First-principles data

CoS2Cl2 (C2/m)
functional: r²SCAN+rVV10
calculated band gap Eg: 0.66 eV

Nb-Mo-Pt-Al compound NbMoPt2Al4 (Pmm2), neutral Nb antisite on the Mo site (Nb_{Mo}), 32-atom cell, from the pure elements
functional: PBEsol
remark: doubtful: a reported test of magnetic order or of stability may not show what is said of it
formation energy: -0.56 eV

Mo-Pt compound MoPt2 (Cmcm), neutral vacant Pt site (Va_{Pt}), 36-atom cell
functional: r²SCAN+rVV10
D(E) averaged from about 0.4 eV below to about 0.4 eV above EF: 0.566 states/eV per atom

Cu2CdIn2Se5 (copper cadmium indium selenide) (Cm)
functional: WC
calculated band gap Eg: 0.00 eV

Y2InGaAl4 (P4/mmm)
functional: MS-B86bl
D(E) averaged from about 0.4 eV below to about 0.4 eV above EF: 0.336 states/eV per atom

Sr-Zn-Ga-Al compound Sr2ZnGa4Al3 (P-4m2), neutral vacant Ga site (Va_{Ga}) (site 1 of 3), 30-atom cell, from the pure elements
functional: PET-OMat-S (machine-learned potential)
formation energy: 1.08 eV

(110)-oriented MoPAs surface (C2/m), 8.9 Å film
functional: r2SCAN
D(E) averaged from about 0.2 eV below to about 0.2 eV above EF: 0.484 states/eV per atom

Ga2Al2As3Sb (Cm), Sb-site Si (Si_{Sb}) (site 2 of 2), 1 in 6
functional: OFR2
remark: doubtful: it includes the strain energy of another functional's geometry
ΔE_sub: 0.47 eV

Ce3Pt3Bi4 (I-43d), Si substituting for Bi, 1 in 16
functional: PBEsol
cell parameter a: 9.888 Å
⟨d⟩ from the doped site to its 3 NNs: 2.374 Å
ΔV/V (per-atom volumes): -0.609 %

Rb2NbF6 (rubidium niobium fluoride) (P-3m1), F-site O (O_{F}), 16.7% O
functional: r2SCAN
remark: doubtful
cell parameter a: 6.026 Å
c: 4.804 Å
average distance from the dopant atom to the nearest neighboring atom: 1.752 Å
ΔV/V (per-atom volumes): 1.142 %

W-Ag compound WAg (Cmme), (110) slab, 10.3 Å film
functional: r2SCAN
D(E) averaged from about 0.2 eV below to about 0.2 eV above EF: 0.552 states/eV per atom

Ti4CdAg (Pmmn)
functional: PET-OMat-S (machine-learned potential)
formation energy per atom: -0.08 eV/atom